Calculated properties

With hybrid DFT (HSE06), we obtain for the (11-20) surface of Pb4CdS3Se2 [R3m, no. 160] (slab thickness = 6.2 Å) (remark: doubtful: the cell's symmetry or starting geometry may have kept it from a lower structure) a calculated energy gap of 1.20 eV.
Calculations on Au substituting for Ag in Ni3AgCu2Sn2 [P-4m2] (1 in 4) with DFT (r2SCAN) yield a substitution energy E_sub of -0.33 eV.
Calculations on Cu4Al2InBS8 [C2, no. 5] with hybrid DFT (HSE06) yield an atomic volume of 18.2 A^3/atom.
Calculations on Zn substituting for Ni in O1-NiO2 [P-3m1] (11.1% Zn) with r²SCAN+D3(BJ) yield a cell spin magnetic moment of 2 Bohr magnetons and a maximum site-projected spin moment of 0.288 Bohr magnetons.
With DFT (PBEsol), we obtain for La4SbP2Se [P2/m, no. 10] an electronic density of states near the Fermi level (within about 0.4 eV) of 0.313 states/eV per atom.
Calculations on O substituting for N (site 2 of 4) in Sc5GaN6 [Pmmm] (1 in 24) with DFT (LDA) (remark: doubtful: it includes the strain energy of another functional's geometry) yield a substitution energy E_sub of -3.11 eV.
With DFT (r2SCAN), we obtain for the (110) surface of Sr2Ir [Fm-3m, no. 225] (slab thickness = 12.6 Å) an electronic density of states near the Fermi level (within about 0.2 eV) of 0.908 states/eV per atom.
Calculations on the (11-20) surface of Li2YO6I [R-3, no. 148] (slab thickness = 7.7 Å) with hybrid DFT (HSE06) yield a conduction band minimum below the vacuum level of 4.63 eV.
Calculations on Hg3SSe2 [Cmc21] with DFT (r2SCAN) yield an atomic volume of 28.4 A^3/atom.
With DFT (r2SCAN), we obtain for the (110) surface of CoV [Pm-3m, no. 221] (slab thickness = 10.1 Å) (remark: doubtful) a work function Φ of 4.37 eV.
Calculations on RuSbP [Pmn2_1, no. 31] with SevenNet-0 (machine-learned potential) yield an atomic volume of 18.4 A^3/atom.
Calculations on a neutral Ge monovacancy (6-fold site) in CoPtGe2 [P2_1/m, no. 11] (32-atom cell, chemical potentials of the pure elements) with DFT (PBEsol) yield a defect formation enthalpy ΔHf of 3.18 eV.
Calculations on Fe3Co2Pt [P-3m1] with DFT (r2SCAN) yield a magnetic moment per atom of 2.27 μB/atom.
Calculations on Cl at the F position (site 1 of 3) in CuZnF5 [C2/c, no. 15] (on 1 of 20 sublattice sites) with PBEsol+DMFT (remark: not the ground state) yield a largest screened d-shell local moment in the paramagnetic phase of 1.828 Bohr magnetons and a max. instantaneous d moment of 1.870 Bohr magnetons.
Calculations on RaSnF6 [R-3] with hybrid DFT (HSE06) yield a unit-cell edge length a of 7.660 Å and a c of 7.615 Å.
Calculations on Fe at the Sn position in orthorhombic SrSnO3 [Pnma, no. 62] (on 1 of 8 sublattice sites) with vdW-DF-cx yield a cell spin magnetic moment of 4 Bohr magnetons and a maximum site-projected spin moment of 3.138 Bohr magnetons.
Calculations on the (110) surface of Ba8AuIn2 [C2/m, no. 12] (slab thickness = 11.2 Å) with hybrid DFT (HSE06) yield a work function Φ of 2.39 eV.
With DFT (LDA), we obtain for the (100) surface of Ti2Pd2In [P4/mbm, no. 127] (slab thickness = 11.0 Å) a work function Φ of 3.81 eV.
With HSE03, we obtain for Sc7Hf2 [P-31m, no. 162] an electronic density of states near the Fermi level (within about 0.4 eV) of 1.265 states/eV per atom.
Calculations on Ge2SbPTe6 [Pm, no. 6] with rev-vdW-DF2 yield an atomic volume of 28.6 A^3/atom.
With GW (G0W0 from PBEsol), we obtain for Hf at the Ti position (site 1 of 3) in ordered TiPtGe0.4Si0.6 [Imm2, no. 44] (x_Hf = 20%) a calculated max. energy gap near EF of 1.387 eV and a calculated occupied-unoccupied gap of 1.387 eV.
Calculations on Ta3Nb2V2N7 [P3m1, no. 156] with DFT (PBEsol) yield a C33 of 847.7 GPa, a C44 of 240.9 GPa and a Poisson's ratio from the Hill-averaged bulk and shear moduli of 0.215.
Calculations on the (11-20) surface of EuCdPb [P63mc] (7.5 Å film) with DFT (PBEsol) yield a magnetic moment per atom of 2.35 μB/atom.
Calculations on InGeS3 [P-31m, no. 162] with rVV10 yield an average electron effective mass of 0.15 m0.
With PET-MAD-S 1.6 (machine-learned potential), we obtain for NbW5CN5 [Pm, no. 6] an isotropic shear modulus μ (Hill approximation) of 133.3 GPa, a VRH Young's modulus of 349.6 GPa, a Poisson's ratio from the Hill-averaged bulk and shear moduli of 0.311, a speed of sound (longitudinal, polycrystalline) of 5.764 km s⁻¹, a transverse acoustic velocity vT in polycrystalline form of 3.017 km s⁻¹ and a Debye temperature from elastic constants of 461.2 K.
Calculations on Ti8In2N4SeS [Imm2] with PET-OMAD-S (machine-learned potential) yield an isotropic shear modulus μ (Hill approximation) of 89.59 GPa, a VRH Young's modulus of 223.4 GPa, a max. Γ phonon freq. (computed cell) of 586.8 cm-1, a ΔE_mix vs. P-6m2 Ti4InN2S and P-6m2 Ti4InN2Se of 4.391 meV per atom, a Poisson's ratio from the Hill-averaged bulk and shear moduli of 0.247 and a speed of sound (longitudinal, polycrystalline) of 6.589 km s⁻¹.
Calculations on Mg at the In position (site 1 of 5) in Ba2AgIn7 [C222, no. 21] (on 1 of 21 sublattice sites) with hybrid DFT (HSE06) yield a substitution energy E_sub of 0.20 eV.
Calculations on Zn substituting for Al (next to 4 Rh and 4 Ru) in RuRhCoAl3 [P4mm] (1 in 12) with DFT (r2SCAN) yield a unit-cell edge length a of 2.935 Å, a c of 8.798 Å, an average distance from the dopant site to its 8 nearest neighbors of 2.579 Å and a volumetric strain based on volume per atom of 0.050 %.
With DFT (PBEsol), we obtain for RuOs3Te4Se4 [C2/m, no. 12] a ΔE_mix vs. P2/m OsTeSe and P2/m RuTeSe of 0.043 meV per atom.
Calculations on a neutral Cs vacancy (site 4 of 4) in Cs4FeO3 [P-1] (32-atom cell) with r²SCAN+rVV10 yield a cell spin magnetic moment of 15 Bohr magnetons and a maximum site-projected spin moment of 3.290 Bohr magnetons.
With SevenNet-0 (machine-learned potential), we obtain for SrLa2 [P-3m1] a lowest zone-center optical phonon frequency (negative if imaginary) of 24.16 cm-1.
Calculations on Bi at the Se position (site 1 of 2) in BeCdSe2 [Pna2_1, no. 33] (on 1 of 16 sublattice sites) with DFT (r2SCAN) yield a unit-cell edge length a of 6.762 Å, a lattice constant b of 8.106 Å, a c of 6.619 Å, an average distance from the dopant site to its 2 nearest neighbors of 2.464 Å and a volumetric strain based on volume per atom of 2.008 %.